Computed values

Calculations on PrNi2As2 (I4/mmm) with a learned potential, at 300 K with vibrations, on a structure that the potential relaxed and DFT didn't yield a volume at 300 K from a machine-learned potential including vibrational effects of 16.59 Å³/atom. Calculations on orthorhombic indium(I) chloride (InCl) (No. 63) with HSE06 hybrid DFT yield a computed energy band gap of 1.52 eV. Calculations on cubic SnPdLi2 (No. 216) with r2SCAN meta-GGA yield a ρ(300 K) for 8 nm × 8 nm wire from r2SCAN of 19.3 μΩ-cm. With PET-MAD, harmonic (on a structure that the potential relaxed and DFT didn't), we obtain for tetragonal RhSrN (No. 131) (element: N) a lowest zone-center optical phonon frequency (MLIP, imaginary shown as negative) of 79 1/cm, a maximum phonon frequency at Γ from a machine-learned interatomic potential (no NAC) of 801 1/cm, a lowest phonon frequency at cell-doubling wavevectors from a machine-learning potential (negative if imaginary) of 41 1/cm, a largest imaginary phonon frequency from a machine-learning potential (given as negative, 0 if none) of 0 1/cm, a phonon ω_max (MLIP) of 855 1/cm and a MLIP-predicted mean phonon wavenumber of 274 1/cm. Calculations on RaPdH3 (I4/mmm) with r2SCAN meta-GGA yield a formation enthalpy of -0.49 eV per atom. With r2SCAN meta-GGA, we obtain for rhombohedral Mg2Li5N3 (No. 160) a formation enthalpy of -0.61 eV per atom. With r²SCAN+rVV10, we obtain for orthorhombic SnRa3S4 (No. 36) an atomic volume of 32.3 Å³/atom. Calculations on cubic Na2CsAs (No. 225) with r²SCAN+rVV10 yield a computed energy band gap of 1.28 eV. Calculations on orthorhombic ZrTh2N3Br3 (No. 59) with r²SCAN+rVV10 (remark: or more) yield an electron effective mass in the heaviest direction of 50 m₀ and a hole effective mass in the heaviest direction of 50 m₀. With r2SCAN meta-GGA, we obtain for rhombohedral NbTi3CN3 (No. 160) a density of 6.06 g/cc, a signed distance to the hull of all other phases (positive above) of 48 meV/atom, an E_coh of 6.88 eV per atom and a total DOS at the Fermi energy of 0.37 per eV per atom. Calculations on tetragonal Zn3Ba2As2O2 (No. 139) with r2SCAN meta-GGA yield a density of 6.26 g/cc, a signed distance to the hull of all other phases (positive above) of 6 meV/atom and an E_coh of 3.68 eV per atom. Calculations on LiSnSb2 (R-3m) with r2SCAN meta-GGA yield a flat-surface absorptance averaged over the solar spectrum of 37 %, a plasmonic quality factor −ε1/ε2 at 350 nm of 0.42, an optical reflectivity at a wavelength of 350 nm of 64 %, a visible light transmittance of a film 10 nm thick of 26 % and an absolute reflectance anisotropy between polarizations at 350 nm of 2 points. With r²SCAN+rVV10, from the optical spectrum, we obtain for BaCu2Sb2 (P4/nmm) a plasma frequency of the conduction electrons of 4.58 eV. Calculations on BaMgGa3 (I-4m2) with r2SCAN meta-GGA yield a formation enthalpy of -0.45 eV per atom. With r2SCAN meta-GGA, we obtain for Pd5CdSe (P4/mmm) an atomic volume of 16.4 Å³/atom. Calculations on trigonal In4Sc2O9 (No. 165) with r2SCAN meta-GGA yield an electron band mass of 0.33 m₀. Calculations on cubic ThPo (No. 221) with anisotropic Eliashberg theory in PBEsol, with spin-orbit coupling yield a Tc (anisotropic Eliashberg + SOC) of 0.0 K. Calculations on tetragonal BiLaLiAs (No. 129) with DFT (PBEsol) yield a formation enthalpy of -0.93 eV per atom. Calculations on monoclinic Sn2Tl2Te3 (No. 12) with r²SCAN+rVV10 yield a wavenumber of the lowest optical phonon at the Γ point of -18 1/cm and a highest zone-centre phonon wavenumber with the longitudinal-optical (LO) correction of 150 1/cm. With r2SCAN meta-GGA, we obtain for HgAs2O6 (P-31m) (remark: without LO-TO splitting) a highest Γ-point phonon frequency of 736 1/cm. With r2SCAN meta-GGA, we obtain for tetragonal PbPt5Ge (No. 123) a computed energy band gap of 0.00 eV. With r2SCAN meta-GGA, we obtain for TlFeOF2 (P4/mmm) (remark: or more) an electron band mass of 50.00 m₀. Calculations on monoclinic NaOH·H2O (No. 9) with r2SCAN meta-GGA yield a maximum electromechanical coupling coefficient k_t² of 18.0 %, a maximum longitudinal piezoelectric strain coefficient of 52.3 pC/N, a maximum longitudinal piezoelectric stress coefficient of 0.75 C/m2, a maximum e31,f of 1.08 C/m2, a g33,max of 508.2 mV m/N and a highest thin-film figure of merit for energy harvesting (e31,f²/ε) of 20.2 GPa. With r2SCAN meta-GGA, we obtain for cubic AlBeCu2 (No. 225) an atomic volume of 11.3 Å³/atom.